Formula	Symmetry	Method	Remark	Formation energy [eV/atom]
K₂ScSbTe₄	P2/m, no. 10	vdW-DF2	doubtful: it includes the strain energy of another functional's geometry	-0.94
CaSe₃	Pc, no. 7	HSE06	-	-1.00
SnPb₃S₈	R-3, no. 148	PBEsol	-	-0.29
GePb3SiC4Sn	P1	LAK	doubtful: it includes the strain energy of another functional's geometry	0.97